At the rVV10 level, a two-dimensional crystal of Mo2Te3S in Cm, No. 8 (2-layer) shows a cleavage energy of 0.47 J/m2. According to DFT (LDA), Ge replacing Ga in gallium phosphide in R-3m, No. 166 (1-in-26 replacement) (remark: doubtful: it includes the strain energy of another functional's geometry) has a substitution energy of 1.05 eV. According to rVV10, a neutral Te vacancy (site 4 of 4) in WMo3Te8 in P-6m2, No. 187 (periodic cell with 36 atoms) has a mean outward shift of the defect site's first shell of neighbours of 0.481 Å and a largest shift of a host atom of 1.773 Å. At the PBE+rVV10L level, W2S3Se in P3m1, No. 156 shows a theoretical widest gap near the Fermi level of 0.814 eV and a theoretical gap between filled and empty levels of 0.814 eV.